Q: What does r2SCAN+SOC give for orthorhombic BaCaIrAgN (space group Imma) (-0.5% biaxial strain in the (001) plane)?
A: The density of states within about 0.2 eV of the Fermi level is 0.432 states/eV per atom.

Q: What does r2SCAN meta-GGA give for hexagonal Sc2As (space group P-62m)?
A: The volume is 19.9 Å³ per atom.